r²SCAN run on La3Cu2Al3 in P2_1/m, #11 finished: cell parameter a = 4.666 Å, cell parameter along the b axis = 15.19 Å, cell length c = 5.690 Å
r²SCAN run on α-lithium nitride, O_N defect, 1 in 8 finished: cell parameter a = 3.593 Å, cell length c = 3.864 Å, average nearest-neighbor distance at the 8-coordinate dopant site = 2.083 Å
r²SCAN run on RbSO2H in C2/m, #12, N_O defect (site 2 of 3), 1 in 16 finished: cell parameter a = 10.41 Å, cell parameter along the b axis = 5.948 Å, cell length c = 11.90 Å, mean distance between the dopant and the closest atom = 1.539 Å, ΔV_atom/V_atom = 1.057 %
r²SCAN run on Heusler NbRu2Al, As_Al defect, 1 in 8 finished: cell parameter a = 6.153 Å, average nearest-neighbor distance at the 8-coordinate dopant site = 2.661 Å, ΔV_atom/V_atom = -0.107 %
r²SCAN run on Zr2ZnN in P6_3/mmc, #194, B_N defect, 12.5% B finished: cell parameter a = 3.290 Å, cell length c = 14.10 Å, average nearest-neighbor distance at the 6-coordinate dopant site = 2.320 Å, ΔV_atom/V_atom = 1.371 %
r²SCAN run on WMoGe4 in Cmmm, #65 finished: cell parameter a = 4.696 Å, cell parameter along the b axis = 8.184 Å, cell length c = 4.698 Å, density ρ = 10.49 g/cm³, mean distance to the closest neighbouring atom = 2.666 Å, shortest interatomic distance = 2.648 Å
HSE06 run on MnSe2O5 in C2/c, #15 finished: cell parameter a = 8.030 Å, cell parameter along the b axis = 10.96 Å, cell length c = 5.964 Å, density ρ = 4.165 g/cm³, mean distance to the closest neighbouring atom = 1.740 Å, β (conventional cell) = 117.1 degrees; vs experiment: MnSe2O5 (ZnSe2O5 type, Pbcn): density = 4.2 g/cm³ (single crystal)
PBEsol run on barium zirconate (BaZrO3) in I4/mcm, #140, Na_Ba defect, 12.5% Na finished: cell parameter a = 5.894 Å, cell length c = 8.362 Å, average nearest-neighbor distance at the 12-coordinate dopant site = 2.996 Å, ΔV_atom/V_atom = -0.335 %
r²SCAN run on Mg2CuAlSe4 in I-42m, #121, Fe_Mg defect, 1 in 8 finished: cell parameter a = 5.742 Å, cell length c = 11.47 Å, average nearest-neighbor distance at the 4-coordinate dopant site = 2.469 Å, ΔV_atom/V_atom = -0.844 %
PBEsol run on CoCuSn6 in R-3, #148 finished: cell parameter a = 6.063 Å, cell length c = 17.01 Å, density ρ = 7.679 g/cm³, mean distance to the closest neighbouring atom = 2.500 Å, shortest interatomic distance = 2.484 Å
r²SCAN run on TaMoSi in P-62m, #189 finished: cell parameter a = 6.911 Å, cell length c = 3.314 Å, density ρ = 11.08 g/cm³, mean distance to the closest neighbouring atom = 2.556 Å, shortest interatomic distance = 2.441 Å
r²SCAN run on Ni2AuZn in Pmmn finished: cell parameter a = 4.266 Å, cell parameter along the b axis = 5.400 Å, cell length c = 4.453 Å, density ρ = 12.29 g/cm³, mean distance to the closest neighbouring atom = 2.520 Å, shortest interatomic distance = 2.495 Å
HSE06 run on RbBaBr3 in Pmmn, #59 finished: cell parameter a = 4.983 Å, cell parameter along the b axis = 7.955 Å, cell length c = 10.42 Å, density ρ = 3.719 g/cm³, mean distance to the closest neighbouring atom = 3.244 Å, shortest interatomic distance = 3.160 Å
r²SCAN run on tantalum disilicide (TaSi2) in P3_112, #151, Co_Ta defect, 1 in 9 finished: cell parameter a = 4.726 Å, cell length c = 6.561 Å, average nearest-neighbor distance at the 10-coordinate dopant site = 2.644 Å, ΔV_atom/V_atom = -1.886 %
r²SCAN run on La5YIn6 in C2/m, #12 finished: cell parameter a = 9.590 Å, cell parameter along the b axis = 16.67 Å, cell length c = 5.548 Å
r²SCAN run on GeSi6C6Sn in Cm, #8 finished: cell parameter a = 14.31 Å, cell parameter along the b axis = 3.216 Å, cell length c = 8.038 Å
r²SCAN run on CaNbPd6 in P4/mmm, #123 finished: cell parameter a = 4.003 Å, cell length c = 8.047 Å
PBEsol run on C14 Laves phase GdOs2 finished: cell parameter a = 5.257 Å, cell length c = 8.867 Å; vs experiment: a = 5.319, c = 8.838 Å (MgZn2 type (C14))
r²SCAN run on Mg13Ag2 in P-1 (remark: doubtful: the k-mesh, or the interpolation on it, may be too coarse) finished: cell parameter a = 5.964 Å, cell parameter along the b axis = 7.635 Å, cell length c = 7.765 Å
r²SCAN+D3(BJ) run on NbSeI3 in C2/c, #15 finished: cell parameter a = 7.140 Å, cell parameter along the b axis = 14.06 Å, cell length c = 13.75 Å
r²SCAN run on YRuP in P-62m, #189 finished: cell parameter a = 6.844 Å, cell length c = 3.767 Å
r²SCAN run on Al2C in P-3m1, Pb substituting for Al, 1 in 18 finished: cell parameter a = 3.104 Å, cell length c = 4.554 Å, average nearest-neighbor distance at the 3-coordinate dopant site = 2.337 Å, ΔV_atom/V_atom = 3.402 %
r²SCAN run on tetragonal scheelite BiVO4 in I41/a finished: cell parameter a = 5.122 Å, cell length c = 11.62 Å; vs experiment: a = 5.147, c = 11.722 Å (tetragonal scheelite type)
r²SCAN run on La2Pt2In in P4/mbm finished: cell parameter a = 7.959 Å, cell length c = 3.912 Å, density ρ = 10.49 g/cm³, mean distance to the closest neighbouring atom = 2.980 Å, mean In–neighbor distance (4 nearest neighbors) = 3.116 Å
r²SCAN run on Ba4Ir2O9 in P-3m1, #164, Br_O defect (5-fold site), 1 in 18 finished: cell parameter a = 5.883 Å, cell length c = 8.324 Å, mean distance between the dopant and the closest atom = 2.543 Å, ΔV_atom/V_atom = 3.920 %
r²SCAN run on lithium strontium orthosilicate (Li2SrSiO4) in I-42m, #121 finished: cell parameter a = 5.170 Å, cell length c = 6.666 Å
r²SCAN run on Ca3WN3 in P6_3/m, #176, O_N defect, 1 in 12 finished: cell parameter a = 7.543 Å, cell length c = 5.112 Å, mean distance between the dopant and the closest atom = 2.110 Å, ΔV_atom/V_atom = 1.447 %
r²SCAN run on AuAg12Sn3 in Amm2, #38 finished: cell parameter a = 4.805 Å, cell parameter along the b axis = 11.94 Å, cell length c = 10.28 Å
HSE06 run on Be5Zn5S8Te2 in Cm finished: cell parameter a = 26.84 Å, cell parameter along the b axis = 3.726 Å, cell length c = 7.505 Å
r²SCAN run on Co3PtPd2 in P3m1, Zn substituting for Pd (site 1 of 2), 12.5% Zn finished: cell parameter a = 2.659 Å, cell length c = 12.83 Å, average nearest-neighbor distance at the 12-coordinate dopant site = 2.690 Å, ΔV_atom/V_atom = -0.666 %
r²SCAN run on wurtzite-stannite Ag2HgSnSe4, In_Ag defect, 1 in 8 finished: cell parameter a = 8.581 Å, cell parameter along the b axis = 7.647 Å, cell length c = 6.965 Å, average nearest-neighbor distance at the 4-coordinate dopant site = 2.617 Å, ΔV_atom/V_atom = 1.253 %
r²SCAN run on MgCo6P4 in P-6m2, #187, C_P defect (9-fold site), 1 in 12 finished: cell parameter a = 6.508 Å, cell length c = 3.266 Å, average nearest-neighbor distance at the 9-coordinate dopant site = 2.146 Å, ΔV_atom/V_atom = -1.952 %